DFT results

Task: estimate the r²SCAN result for V_O near the interface of orthorhombic Hf0.5Zr0.5O2 with its (100) face on amorphous SiO2 (d = 1.9 Å from interface 1 into a-SiO2, local coordination 2 × Si) (remark: one site in one model; shallow levels aren't counted; the defect moves or rebonds away from this site; a nearby site is lower; a lower state of another sort isn't counted).
Answer: lowest-formation-energy charge state at the VBM of orthorhombic Hf0.5Zr0.5O2 2 e and preferred charge state with E_F at the bottom of the conduction band of orthorhombic Hf0.5Zr0.5O2 0.00 e